Task: estimate the PET-OMat-S (machine-learned potential) result for Br6In2KLu [R3].
Answer: ΔEf -1.52 eV atom⁻¹